| compound | symmetry | case | functional | calculated largest energy gap near the Fermi level [eV] | calculated energy gap between occupied and unoccupied states [eV] | observed |
|---|---|---|---|---|---|---|
| Fr₃TeSe | P6̄ | neutral Se monovacancy (V_Se), cell size N_atoms = 30 | MS-PBEl | 1.772 | 1.772 | - |
| zinc-blende mercury(II) selenide | - | - | LC-ωPBE | 4.689 | 4.689 | band gap = 0.0 eV (zero-gap material) |
| CdZn2Se3 | P3m1 | - | PBEsol | 0.720 | 0.720 | - |
| Ga₇AlTe₃Se₅ | P3m1 | - | LDA | 0.387 | 0.387 | - |